{"compound": "PtGeS2Se", "space_group": "C2/m", "system": "neutral S-on-Ge antisite, 30-atom cell, from the pure elements", "method": "DFT-HSE06", "remark": "doubtful: it includes the strain energy of another functional's geometry", "energy of formation [eV]": 3.5}
{"compound": "Ti3VC2P2", "space_group": "P3m1, No. 156", "system": "neutral phosphorus-on-carbon antisite (P_C) (next to 3 Ti and 3 V), 32-atom simulation cell, with respect to the elemental phases", "method": "DFT-HSE06", "remark": "doubtful: it includes the strain energy of another functional's geometry", "energy of formation [eV]": 0.1}